Calculated properties

Task: estimate the DFT-HSE06 result for an In dangling bond (backed by two P and one O) with Si in place of the In near the interface of Al2O3 on In-terminated InP(001) (0.3 Å from interface 2 on the InP side, bottom cation-terminated InP(001) surface in contact with Al2O3) (remark: one site in one model; the defect moves or rebonds away from this site; this method missed its lab check).
Answer: isotropic Si-29 hyperfine coupling of the atom with the most spin (charge state +1) -976.1 MHz

Q: What does DFT-HSE06 give for Si-site N complexed with H in the vicinity of the Si(001)–Si4O5N2 interface (in the silicon, 7.3 Å away from interface 1) (remark: one site in one model; this method missed its lab check)?
A: The isotropic Si-29 hyperfine coupling of the atom with the most spin (charge state +1) is -96.2 MHz.

Task: estimate the DFT-HSE06 result for a Ge vacancy near the interface of SiO2 on Si0.75Ge0.25(110) strained to Si (2.8 Å into the Si0.75Ge0.25 from interface 1, at a site bonded to 4 Si) (remark: one site in one model; this method missed its lab check).
Answer: isotropic Si-29 hyperfine coupling of the atom with the most spin (charge state +1) -266.8 MHz

Task: estimate the DFT-HSE06 result for interstitial hydrogen near the Si(001)/SiO2 interface (model 2) (1.1 Å into Si from interface 1, 2 Si bonds at q = +1, 1 Si bonds at q = -1) (remark: one site in one model; this method missed its lab check).
Answer: isotropic Si-29 hyperfine coupling of the atom with the most spin (charge state 0) -176.3 MHz

Q: What does DFT-HSE06 give for a Si vacancy with added H near the interface of pseudomorphic Si0.75Ge0.25 on Si(001) (in the silicon, 3.4 Å away from interface 1) (remark: one site in one model; this method missed its lab check)?
A: The isotropic Si-29 hyperfine coupling of the atom with the most spin (charge state -2) is -518.0 MHz.

Task: estimate the DFT-HSE06 result for interstitial H near the Si(001)/Al2O3 interface (0.2 Å into the amorphous Al2O3 from interface 1, the upper (001) face of Si against Al2O3, bonded to 1 O at charge +1, bonded to 1 Si at charge -1) (remark: one site in one model; its rebonding leaves an atom further out short of a bond; this method missed its lab check).
Answer: isotropic Si-29 hyperfine coupling of the atom with the most spin (charge state 0) -388.6 MHz

Q: What does DFT-HSE06 give for an O vacancy with 2 N in place of 2 O beside it near the interface of orthorhombic HfO2(100) on amorphous SiO2 (0.3 Å beyond interface 1, inside orthorhombic HfO2) (remark: one site in one model; the defect moves or rebonds away from this site; this method missed its lab check)?
A: The isotropic Si-29 hyperfine coupling of the atom with the most spin (charge state -1) is -457.3 MHz.

Task: estimate the DFT-HSE06 result for a Si vacancy near the interface in a HfO2/SiO2/Si(110) stack (at a depth of 4.4 Å in the Si from interface 1, between its upper (110) surface and SiO2, site bound to 4 Si) (remark: one site in one model; this method missed its lab check).
Answer: isotropic Si-29 hyperfine coupling of the atom with the most spin (charge state +1) -289.6 MHz

Q: What does DFT-HSE06 give for Hf on the Si site near the interface of HfO2 on Si(001) (1.3 Å into the Si from interface 2, the lower (001) face of Si against HfO2, at a site bonded to 4 Si) (remark: one site in one model; this method missed its lab check)?
A: The isotropic Si-29 hyperfine coupling of the atom with the most spin (charge state -1) is 11.0 MHz.

Q: What does DFT-HSE06 give for a V_N carrying 2 extra H atoms near the Si3N4/Si(001) heterointerface (distance from interface 1 into the amorphous Si3N4: 3.7 Å) (remark: one site in one model; this method missed its lab check)?
A: The isotropic Si-29 hyperfine coupling of the atom with the most spin (charge state 0) is -698.6 MHz.

Q: What does DFT-HSE06 give for V_O near the SiO2/Ge(001) interface (2-coordinated site (all Si) in amorphous SiO2, 2.8 Å away from interface 2) (remark: one site in one model; this method missed its lab check)?
A: The isotropic Si-29 hyperfine coupling of the atom with the most spin (charge state +1) is -1142.1 MHz.